Relaxed structures from a DFT study of atomic H adsorbed on Si-terminated PtSi(011) (axes b < a < c) precovered with 7.6 Pt per nm²

They can include metastable forms and reference structures, such as a clean host or a free molecule. Learned potentials proposed many of the starting structures, and made any amorphous part.

A slab (HPt60Si48), relaxed in rev-vdW-DF2 with the first 48 atoms held:
109
Lattice="13.2958 0 0 -5.9615 11.8844 0 0 0 25" pbc="T T F"
Si 6.135 1.099 6
Si 12.101 1.52 6
Si 1.321 4.07 6
Si 7.286 4.491 6
Si -3.494 7.041 6
Si 2.472 7.462 6
Si 4.988 10.012 6
Si -2.342 10.433 6
Pt 3.877 0.831 6.859
Pt 8.06 2.352 6.859
Pt -0.938 3.802 6.859
Pt 3.245 5.323 6.859
Pt 7.544 6.773 6.859
Pt -1.569 8.294 6.859
Pt 2.729 9.744 6.859
Pt 6.912 11.265 6.859
Pt 10.164 0.376 7.21
Pt 1.167 1.826 7.21
Pt 5.35 3.347 7.21
Pt 9.648 4.797 7.21
Pt 0.535 6.318 7.21
Pt 4.834 7.768 7.21
Pt -4.279 9.289 7.21
Pt 0.019 10.739 7.21
Si 7.906 0.108 8.069
Si 10.422 2.658 8.069
Si 3.091 3.079 8.069
Si 5.607 5.629 8.069
Si -1.723 6.051 8.069
Si 0.793 8.601 8.069
Si 6.758 9.022 8.069
Si -4.021 11.572 8.069
Si 4.608 0.151 9.099
Si 7.124 2.701 9.099
Si -0.206 3.122 9.099
Si 2.31 5.672 9.099
Si 8.275 6.093 9.099
Si -2.505 8.643 9.099
Si 3.461 9.065 9.099
Si 5.977 11.615 9.099
Pt 0.567 0.984 9.958
Pt 4.866 2.433 9.958
Pt 9.049 3.955 9.958
Pt 0.051 5.405 9.958
Pt 4.234 6.926 9.958
Pt 8.533 8.376 9.958
Pt -0.58 9.897 9.958
Pt 3.719 11.347 9.958
Pt 11.136 1.946 10.197
Pt 2.154 3.442 10.248
Pt 1.512 7.924 10.198
Pt 5.803 9.36 10.192
Pt 6.964 0.466 10.335
Pt 6.353 4.92 10.273
Pt -2.68 6.416 10.291
Pt -3.251 10.906 10.264
Si 7.751 10.601 11.048
Si -1.937 4.262 11.061
Si 6.596 7.192 11.105
Si 2.903 1.3 11.154
Si 8.9 1.688 11.182
Si 4.143 4.583 11.191
Si -0.77 7.663 11.205
Si 1.66 10.205 11.217
Si 3.263 7.154 12.195
Si -0.335 1.221 12.286
Si 5.58 1.628 12.343
Si 9.247 7.516 12.302
Si -1.542 10.128 12.303
Si 4.321 10.579 12.256
Si 8.066 4.205 12.376
Si 0.768 4.705 12.362
Pt 10.55 1.019 12.844
Pt 0.93 7.01 12.753
Pt 5.304 8.353 12.788
Pt -4.009 9.831 12.814
Pt 1.618 2.523 12.876
Pt -1.142 3.395 13.041
Pt 2.568 9.271 13.145
Pt 6.607 10.852 13.075
Pt 3.621 0.469 13.229
Pt 5.734 3.892 13.166
Pt 10.06 5.36 13.177
Pt 0.369 11.357 13.201
Pt 7.88 1.967 13.349
Pt 3.19 4.974 13.343
Pt 7.303 6.394 13.279
Pt -1.886 7.926 13.342
Si 7.471 8.793 14.177
Si 3.763 2.702 14.255
Si 9.997 3.151 14.308
Si 5.032 6.29 14.359
Pt -0.339 1.215 14.788
Si -1.37 5.895 14.809
Pt 4.378 10.658 14.825
Si 8.464 0.247 14.939
Pt 0.897 5.134 14.875
Si -0.732 9.913 14.961
Pt 2.924 7.346 15.098
Pt 0.14 7.744 15.29
Pt -3.043 10.41 15.273
Pt 1.617 10.047 15.517
Pt 1.89 2.627 15.629
Pt 5.558 8.307 15.593
Pt -1.333 3.718 15.744
Pt 10.383 1.393 15.755
Pt 7.221 10.541 15.799
Si 1.636 0.342 15.915
H 6.524 9.228 16.792

A slab (HPt60Si48), relaxed in rev-vdW-DF2 with the first 48 atoms held:
109
Lattice="13.2958 0 0 -5.9615 11.8844 0 0 0 25" pbc="T T F"
Si 6.135 1.099 6
Si 12.101 1.52 6
Si 1.321 4.07 6
Si 7.286 4.491 6
Si -3.494 7.041 6
Si 2.472 7.462 6
Si 4.988 10.012 6
Si -2.342 10.433 6
Pt 3.877 0.831 6.859
Pt 8.06 2.352 6.859
Pt -0.938 3.802 6.859
Pt 3.245 5.323 6.859
Pt 7.544 6.773 6.859
Pt -1.569 8.294 6.859
Pt 2.729 9.744 6.859
Pt 6.912 11.265 6.859
Pt 10.164 0.376 7.21
Pt 1.167 1.826 7.21
Pt 5.35 3.347 7.21
Pt 9.648 4.797 7.21
Pt 0.535 6.318 7.21
Pt 4.834 7.768 7.21
Pt -4.279 9.289 7.21
Pt 0.019 10.739 7.21
Si 7.906 0.108 8.069
Si 10.422 2.658 8.069
Si 3.091 3.079 8.069
Si 5.607 5.629 8.069
Si -1.723 6.051 8.069
Si 0.793 8.601 8.069
Si 6.758 9.022 8.069
Si -4.021 11.572 8.069
Si 4.608 0.151 9.099
Si 7.124 2.701 9.099
Si -0.206 3.122 9.099
Si 2.31 5.672 9.099
Si 8.275 6.093 9.099
Si -2.505 8.643 9.099
Si 3.461 9.065 9.099
Si 5.977 11.615 9.099
Pt 0.567 0.984 9.958
Pt 4.866 2.433 9.958
Pt 9.049 3.955 9.958
Pt 0.051 5.405 9.958
Pt 4.234 6.926 9.958
Pt 8.533 8.376 9.958
Pt -0.58 9.897 9.958
Pt 3.719 11.347 9.958
Pt 11.138 1.946 10.198
Pt 1.511 7.923 10.201
Pt 5.797 9.354 10.187
Pt 6.963 0.466 10.336
Pt 2.154 3.44 10.253
Pt 6.357 4.917 10.274
Pt -2.677 6.415 10.294
Pt -3.251 10.914 10.264
Si 7.739 10.602 11.049
Si -1.94 4.258 11.071
Si 6.606 7.188 11.109
Si 2.908 1.302 11.162
Si 8.899 1.688 11.183
Si 4.143 4.593 11.172
Si -0.768 7.662 11.215
Si 1.671 10.206 11.207
Si 3.272 7.166 12.198
Si -0.357 1.216 12.283
Si 5.591 1.612 12.339
Si 0.784 4.69 12.321
Si 9.242 7.497 12.302
Si -1.551 10.125 12.297
Si 4.338 10.572 12.265
Si 8.066 4.192 12.379
Pt 10.552 1.014 12.839
Pt 0.936 6.992 12.754
Pt 5.325 8.358 12.773
Pt -4.015 9.808 12.782
Pt 1.591 2.501 12.892
Pt -1.141 3.414 13.062
Pt 2.566 9.276 13.139
Pt 6.628 10.85 13.091
Pt 3.622 0.466 13.241
Pt 5.739 3.876 13.163
Pt 10.057 5.348 13.169
Pt 0.362 11.341 13.199
Pt 3.193 4.971 13.317
Pt 7.312 6.381 13.281
Pt 7.889 1.951 13.361
Pt -1.893 7.929 13.352
Si 3.763 2.718 14.217
Si 9.989 3.135 14.319
Si 5.035 6.283 14.326
Si 7.537 8.788 14.263
Pt -0.287 1.286 14.787
Pt 0.867 5.049 14.825
Si -1.384 5.88 14.811
Pt 4.402 10.613 14.849
Si 8.485 0.213 14.931
Si -0.726 9.874 14.955
Pt 2.904 7.315 15.071
Pt 0.137 7.696 15.288
Pt -3.043 10.345 15.256
Pt 5.554 8.256 15.531
Pt 1.612 10.024 15.517
Pt 10.431 1.341 15.737
Pt 1.996 2.575 15.706
Pt -1.403 3.721 15.771
Pt 7.19 10.585 15.769
Si 1.645 0.287 15.871
H 2.827 2.904 17.016

A slab (HPt60Si48), relaxed in rev-vdW-DF2 with the first 48 atoms held:
109
Lattice="13.2958 0 0 -5.9615 11.8844 0 0 0 25" pbc="T T F"
Si 6.135 1.099 6
Si 12.101 1.52 6
Si 1.321 4.07 6
Si 7.286 4.491 6
Si -3.494 7.041 6
Si 2.472 7.462 6
Si 4.988 10.012 6
Si -2.342 10.433 6
Pt 3.877 0.831 6.859
Pt 8.06 2.352 6.859
Pt -0.938 3.802 6.859
Pt 3.245 5.323 6.859
Pt 7.544 6.773 6.859
Pt -1.569 8.294 6.859
Pt 2.729 9.744 6.859
Pt 6.912 11.265 6.859
Pt 10.164 0.376 7.21
Pt 1.167 1.826 7.21
Pt 5.35 3.347 7.21
Pt 9.648 4.797 7.21
Pt 0.535 6.318 7.21
Pt 4.834 7.768 7.21
Pt -4.279 9.289 7.21
Pt 0.019 10.739 7.21
Si 7.906 0.108 8.069
Si 10.422 2.658 8.069
Si 3.091 3.079 8.069
Si 5.607 5.629 8.069
Si -1.723 6.051 8.069
Si 0.793 8.601 8.069
Si 6.758 9.022 8.069
Si -4.021 11.572 8.069
Si 4.608 0.151 9.099
Si 7.124 2.701 9.099
Si -0.206 3.122 9.099
Si 2.31 5.672 9.099
Si 8.275 6.093 9.099
Si -2.505 8.643 9.099
Si 3.461 9.065 9.099
Si 5.977 11.615 9.099
Pt 0.567 0.984 9.958
Pt 4.866 2.433 9.958
Pt 9.049 3.955 9.958
Pt 0.051 5.405 9.958
Pt 4.234 6.926 9.958
Pt 8.533 8.376 9.958
Pt -0.58 9.897 9.958
Pt 3.719 11.347 9.958
Pt 11.14 1.949 10.198
Pt 2.151 3.439 10.247
Pt 1.513 7.931 10.2
Pt 5.798 9.357 10.187
Pt 6.965 0.459 10.336
Pt 6.354 4.921 10.274
Pt -2.675 6.42 10.294
Pt -3.255 10.907 10.26
Si -1.936 4.261 11.065
Si 6.605 7.192 11.108
Si 7.74 10.604 11.054
Si 2.895 1.299 11.154
Si 8.902 1.684 11.178
Si 4.142 4.585 11.184
Si -0.773 7.673 11.219
Si 1.664 10.204 11.241
Si 3.281 7.163 12.188
Si -0.338 1.221 12.304
Si 5.577 1.632 12.34
Si 0.772 4.698 12.332
Si 9.24 7.52 12.304
Si -1.55 10.146 12.279
Si 4.339 10.58 12.274
Si 8.061 4.21 12.363
Pt 0.938 7.001 12.738
Pt 10.552 1.024 12.844
Pt 5.332 8.37 12.777
Pt -4.006 9.828 12.799
Pt 1.613 2.522 12.878
Pt -1.143 3.41 13.056
Pt 6.632 10.859 13.098
Pt 3.613 0.476 13.231
Pt 5.732 3.896 13.164
Pt 10.06 5.372 13.156
Pt 2.582 9.253 13.161
Pt 0.358 11.371 13.216
Pt 7.879 1.976 13.341
Pt 3.183 4.978 13.33
Pt 7.311 6.392 13.284
Pt -1.883 7.959 13.372
Si 3.78 2.713 14.252
Si 9.973 3.164 14.302
Si 5.031 6.301 14.329
Si 7.531 8.781 14.252
Pt -0.361 1.272 14.819
Pt 0.843 5.061 14.819
Si -1.408 5.887 14.809
Pt 4.398 10.651 14.846
Si 8.449 0.224 14.905
Si -0.796 9.878 14.909
Pt 2.92 7.24 15.13
Pt 0.107 7.703 15.297
Pt -3.094 10.397 15.277
Pt 5.543 8.29 15.532
Pt 1.548 10.058 15.501
Pt 1.92 2.605 15.631
Pt 10.35 1.385 15.734
Pt -1.419 3.73 15.768
Pt 7.229 10.576 15.765
Si 1.619 0.343 15.935
H 1.604 8.248 16.204

A slab (HPt60Si48), relaxed in rev-vdW-DF2 with the first 48 atoms held:
109
Lattice="13.2958 0 0 -5.9615 11.8844 0 0 0 25" pbc="T T F"
Si 6.135 1.099 6
Si 12.101 1.52 6
Si 1.321 4.07 6
Si 7.286 4.491 6
Si -3.494 7.041 6
Si 2.472 7.462 6
Si 4.988 10.012 6
Si -2.342 10.433 6
Pt 3.877 0.831 6.859
Pt 8.06 2.352 6.859
Pt -0.938 3.802 6.859
Pt 3.245 5.323 6.859
Pt 7.544 6.773 6.859
Pt -1.569 8.294 6.859
Pt 2.729 9.744 6.859
Pt 6.912 11.265 6.859
Pt 10.164 0.376 7.21
Pt 1.167 1.826 7.21
Pt 5.35 3.347 7.21
Pt 9.648 4.797 7.21
Pt 0.535 6.318 7.21
Pt 4.834 7.768 7.21
Pt -4.279 9.289 7.21
Pt 0.019 10.739 7.21
Si 7.906 0.108 8.069
Si 10.422 2.658 8.069
Si 3.091 3.079 8.069
Si 5.607 5.629 8.069
Si -1.723 6.051 8.069
Si 0.793 8.601 8.069
Si 6.758 9.022 8.069
Si -4.021 11.572 8.069
Si 4.608 0.151 9.099
Si 7.124 2.701 9.099
Si -0.206 3.122 9.099
Si 2.31 5.672 9.099
Si 8.275 6.093 9.099
Si -2.505 8.643 9.099
Si 3.461 9.065 9.099
Si 5.977 11.615 9.099
Pt 0.567 0.984 9.958
Pt 4.866 2.433 9.958
Pt 9.049 3.955 9.958
Pt 0.051 5.405 9.958
Pt 4.234 6.926 9.958
Pt 8.533 8.376 9.958
Pt -0.58 9.897 9.958
Pt 3.719 11.347 9.958
Pt 11.139 1.948 10.193
Pt 2.148 3.441 10.24
Pt 1.514 7.921 10.196
Pt 5.797 9.354 10.186
Pt 6.961 0.463 10.329
Pt 6.354 4.917 10.27
Pt -2.676 6.416 10.293
Pt -3.255 10.907 10.251
Si 7.738 10.606 11.047
Si 2.901 1.299 11.142
Si -1.941 4.259 11.066
Si 6.609 7.186 11.106
Si 8.898 1.682 11.177
Si 4.14 4.585 11.185
Si -0.762 7.663 11.21
Si 1.666 10.207 11.2
Si 3.281 7.164 12.205
Si -0.336 1.21 12.303
Si 0.762 4.688 12.307
Si 9.251 7.512 12.309
Si -1.539 10.122 12.312
Si 4.346 10.569 12.271
Si 5.575 1.62 12.352
Si 8.064 4.19 12.375
Pt 0.948 6.979 12.745
Pt 10.56 1.013 12.827
Pt 5.333 8.354 12.771
Pt -3.968 9.831 12.8
Pt 1.609 2.524 12.852
Pt -1.149 3.4 13.054
Pt 2.559 9.279 13.127
Pt 6.644 10.838 13.096
Pt 3.598 0.461 13.215
Pt 5.741 3.899 13.162
Pt 10.055 5.35 13.165
Pt 0.352 11.349 13.237
Pt 7.873 1.945 13.344
Pt 3.187 4.967 13.344
Pt 7.325 6.386 13.28
Pt -1.869 7.909 13.352
Si 3.785 2.693 14.233
Si 9.964 3.139 14.296
Si 5.055 6.263 14.317
Si 7.565 8.792 14.267
Pt -0.396 1.249 14.806
Pt 0.839 4.995 14.802
Si -1.402 5.853 14.816
Pt 4.374 10.614 14.842
Si 8.41 0.169 14.914
Si -0.726 9.787 14.936
Pt 2.919 7.305 15.055
Pt 0.164 7.627 15.289
Pt -3.038 10.283 15.339
Pt 5.549 8.248 15.513
Pt 1.599 9.961 15.524
Pt 1.917 2.526 15.594
Pt 10.307 1.347 15.723
Si 1.597 0.259 15.816
Pt -1.445 3.691 15.768
Pt 7.152 10.557 15.784
H -2.606 10.291 16.869

A slab (HPt60Si48), relaxed in rev-vdW-DF2 with the first 48 atoms held:
109
Lattice="13.2958 0 0 -5.9615 11.8844 0 0 0 25" pbc="T T F"
Si 6.135 1.099 6
Si 12.101 1.52 6
Si 1.321 4.07 6
Si 7.286 4.491 6
Si -3.494 7.041 6
Si 2.472 7.462 6
Si 4.988 10.012 6
Si -2.342 10.433 6
Pt 3.877 0.831 6.859
Pt 8.06 2.352 6.859
Pt -0.938 3.802 6.859
Pt 3.245 5.323 6.859
Pt 7.544 6.773 6.859
Pt -1.569 8.294 6.859
Pt 2.729 9.744 6.859
Pt 6.912 11.265 6.859
Pt 10.164 0.376 7.21
Pt 1.167 1.826 7.21
Pt 5.35 3.347 7.21
Pt 9.648 4.797 7.21
Pt 0.535 6.318 7.21
Pt 4.834 7.768 7.21
Pt -4.279 9.289 7.21
Pt 0.019 10.739 7.21
Si 7.906 0.108 8.069
Si 10.422 2.658 8.069
Si 3.091 3.079 8.069
Si 5.607 5.629 8.069
Si -1.723 6.051 8.069
Si 0.793 8.601 8.069
Si 6.758 9.022 8.069
Si -4.021 11.572 8.069
Si 4.608 0.151 9.099
Si 7.124 2.701 9.099
Si -0.206 3.122 9.099
Si 2.31 5.672 9.099
Si 8.275 6.093 9.099
Si -2.505 8.643 9.099
Si 3.461 9.065 9.099
Si 5.977 11.615 9.099
Pt 0.567 0.984 9.958
Pt 4.866 2.433 9.958
Pt 9.049 3.955 9.958
Pt 0.051 5.405 9.958
Pt 4.234 6.926 9.958
Pt 8.533 8.376 9.958
Pt -0.58 9.897 9.958
Pt 3.719 11.347 9.958
Pt 11.142 1.958 10.19
Pt 2.154 3.441 10.23
Pt 1.524 7.909 10.195
Pt 5.797 9.359 10.187
Pt 6.955 0.47 10.308
Pt 6.346 4.919 10.283
Pt -2.668 6.414 10.278
Pt -3.254 10.885 10.269
Si -1.945 4.253 11.088
Si 6.564 7.204 11.101
Si -0.733 7.663 11.13
Si 7.767 10.597 11.052
Si 2.906 1.281 11.162
Si 8.893 1.683 11.185
Si 4.124 4.603 11.183
Si 1.693 10.193 11.165
Si 3.244 7.178 12.226
Si 4.336 10.606 12.249
Si 5.59 1.62 12.318
Si 0.741 4.744 12.298
Si 9.127 7.557 12.313
Si -0.296 1.256 12.403
Si 8.01 4.159 12.356
Si -1.521 10.065 12.427
Pt 10.587 1.044 12.822
Pt 1.643 2.601 12.844
Pt 0.927 7.049 12.771
Pt 5.26 8.4 12.79
Pt -4.039 9.886 12.963
Pt -1.128 3.43 13.095
Pt 5.711 3.875 13.138
Pt 9.961 5.332 13.112
Pt 6.647 10.884 13.063
Pt 0.478 11.342 13.102
Pt 3.639 0.396 13.24
Pt -1.933 7.749 13.166
Pt 2.523 9.366 13.167
Pt 7.216 6.379 13.274
Pt 7.897 1.925 13.371
Pt 3.147 4.957 13.363
Si 3.784 2.703 14.201
Si 9.905 3.186 14.225
Si 7.321 8.742 14.256
Si 4.999 6.282 14.369
Pt 0.728 5.053 14.777
Si -1.471 5.939 14.808
Pt 4.469 10.817 14.789
Pt 12.667 1.218 14.973
Pt -2.077 9.828 14.976
Si 2.345 11.868 14.97
Pt 2.821 6.967 15.241
Si 0.193 10.141 15.158
Pt 1.961 1.599 15.298
Pt 0.046 7.783 15.285
Si -4.002 11.184 15.256
Pt 5.261 8.335 15.562
Pt 10.043 1.476 15.736
Pt -1.618 3.771 15.763
Pt 7.138 10.499 15.812
Pt 2.264 9.603 15.939
H 2.86 7.908 16.628

A slab (Pt60Si48), relaxed in rev-vdW-DF2 with the first 48 atoms held:
108
Lattice="13.2958 0 0 -5.9615 11.8844 0 0 0 25" pbc="T T F"
Si 6.135 1.099 6
Si 12.101 1.52 6
Si 1.321 4.07 6
Si 7.286 4.491 6
Si -3.494 7.041 6
Si 2.472 7.462 6
Si 4.988 10.012 6
Si -2.342 10.433 6
Pt 3.877 0.831 6.859
Pt 8.06 2.352 6.859
Pt -0.938 3.802 6.859
Pt 3.245 5.323 6.859
Pt 7.544 6.773 6.859
Pt -1.569 8.294 6.859
Pt 2.729 9.744 6.859
Pt 6.912 11.265 6.859
Pt 10.164 0.376 7.21
Pt 1.167 1.826 7.21
Pt 5.35 3.347 7.21
Pt 9.648 4.797 7.21
Pt 0.535 6.318 7.21
Pt 4.834 7.768 7.21
Pt -4.279 9.289 7.21
Pt 0.019 10.739 7.21
Si 7.906 0.108 8.069
Si 10.422 2.658 8.069
Si 3.091 3.079 8.069
Si 5.607 5.629 8.069
Si -1.723 6.051 8.069
Si 0.793 8.601 8.069
Si 6.758 9.022 8.069
Si -4.021 11.572 8.069
Si 4.608 0.151 9.099
Si 7.124 2.701 9.099
Si -0.206 3.122 9.099
Si 2.31 5.672 9.099
Si 8.275 6.093 9.099
Si -2.505 8.643 9.099
Si 3.461 9.065 9.099
Si 5.977 11.615 9.099
Pt 0.567 0.984 9.958
Pt 4.866 2.433 9.958
Pt 9.049 3.955 9.958
Pt 0.051 5.405 9.958
Pt 4.234 6.926 9.958
Pt 8.533 8.376 9.958
Pt -0.58 9.897 9.958
Pt 3.719 11.347 9.958
Pt 11.138 1.948 10.198
Pt 2.154 3.444 10.247
Pt 1.513 7.922 10.198
Pt 5.8 9.357 10.19
Pt 6.963 0.466 10.336
Pt 6.351 4.919 10.274
Pt -2.679 6.416 10.289
Pt -3.255 10.906 10.264
Si -1.938 4.262 11.062
Si 6.599 7.19 11.106
Si 7.747 10.598 11.058
Si 2.902 1.3 11.153
Si 8.902 1.685 11.185
Si 4.14 4.587 11.191
Si -0.763 7.659 11.195
Si 1.671 10.207 11.212
Si 3.272 7.17 12.204
Si -0.338 1.222 12.294
Si 5.581 1.618 12.34
Si 9.227 7.522 12.301
Si -1.544 10.122 12.298
Si 4.344 10.585 12.262
Si 8.058 4.196 12.373
Si 0.769 4.717 12.359
Pt 10.557 1.024 12.848
Pt 0.934 7.025 12.761
Pt 5.326 8.367 12.777
Pt -4.004 9.829 12.821
Pt 1.613 2.526 12.868
Pt -1.144 3.412 13.047
Pt 2.579 9.292 13.145
Pt 6.632 10.856 13.099
Pt 3.617 0.466 13.228
Pt 5.731 3.882 13.157
Pt 10.046 5.357 13.164
Pt 0.362 11.35 13.207
Pt 3.191 4.973 13.347
Pt 7.303 6.387 13.28
Pt -1.893 7.915 13.312
Pt 7.88 1.957 13.352
Si 3.762 2.7 14.253
Si 9.985 3.158 14.306
Si 5.028 6.301 14.337
Si 7.516 8.779 14.256
Pt -0.36 1.262 14.799
Si -1.405 5.9 14.813
Pt 4.407 10.663 14.848
Si 8.459 0.226 14.939
Pt 0.863 5.126 14.858
Si -0.745 9.928 14.976
Pt 2.874 7.315 15.067
Pt 0.09 7.746 15.291
Pt -3.061 10.422 15.289
Pt 5.519 8.284 15.535
Pt 1.613 10.028 15.52
Pt 1.891 2.642 15.624
Pt 10.361 1.399 15.756
Pt -1.376 3.735 15.757
Pt 7.244 10.573 15.766
Si 1.624 0.365 15.917
